Calculated properties

formula; system; method; remark; free-surface segregation energy from a substitutional site in bulk W (negative if bound) (solute at its most stable site on either fracture surface) [eV]
Cl at the Σ9 (221)[1-10] symmetric tilt grain boundary in bcc W; one solute atom per 0.90 nm²; DFT (r2SCAN); not checked against measurements; -8.02